Simulation summary

Calculations on the Lu-Y pair (Lu_{Hf}–Y_{Hf}) in m-hafnium dioxide (charge 0, atom: Y with 7 O at 2.16 to 3.02 Å, part of the defect) with HSE06 ΔSCF on r2SCAN geometries (remark: such values missed their lab check, which had only other elements) yield a core-level Y 3d binding-energy shift (relative to Y on Hf's site at charge -1) of 0.57 eV. With PBEsol ΔSCF on r2SCAN geometries, we obtain for the Al-Y pair (Al_{Ti}–Y_{Ti}) in anatase titania (charge -2, atom: Y with 6 O at 2.10 to 2.25 Å, part of the defect) (remark: such values missed their lab check, which had only other elements) a core-level Y 3d binding-energy shift (relative to Y on Ti's site at charge -1) of -0.03 eV.